formula & case & functional & remark & ⟨Z*$_{aa}$⟩ of Hf [e] & mean Hf BEC along b [e] & mean hafnium Born dynamical charge along c [e] & ⟨Z*$_{aa}$⟩ of O [e] & mean O BEC along b [e] & mean oxygen Born dynamical charge along c [e] \\
\hline
SrHfO$_{3}$ (perovskite, 8 f.u.) with Nd-for-Sr substitution (×2) and Sr vacancy (×1) & lowest in energy of the configurations tested, no applied stress, space group Pm, referred to pseudocubic axes a ≤ b ≤ c & PBEsol on r2SCAN+rVV10 geometries & not checked against measurements & 5.51 & 5.64 & 5.71 & -2.69 & -2.71 & -2.76 \\